Boltzmann equation in r²SCAN, with Ga's mass set to 204 gives Pr3GaSe2 (Immm) (temperature: 300, mass of: Ga, mass: 204.0) (remark: without scattering by electrons; metallic, and in good metals electrons carry most of the heat; the lattice part leaves out scattering by electrons, so may be too high) a directionally averaged κ_L at 300 K from the r2SCAN phonon BTE with one element's mass altered of 10.48 W/mK, a lattice thermal conductivity along the most conductive direction at 300 K (BTE, r2SCAN, atomic mass of one element changed) of 14.21 W/mK, a lattice thermal conductivity along the least conductive direction at 300 K (BTE, r2SCAN, one element's atomic mass modified) of 7.71 W/mK, a ratio of κ_ph along the most conductive direction to that along the least conductive at 300 K with one element assigned a different mass (Boltzmann transport, r²SCAN meta-GGA) of 1.84, a mean phonon thermal conductivity of the isotopically pure crystal at 300 K from the Boltzmann transport equation in r2SCAN, with the mass of one element altered of 10.81 W/mK and a lattice thermal conductivity along the a axis at 300 K from the Boltzmann transport equation in r2SCAN with the atomic mass of one element changed of 9.52 W/mK.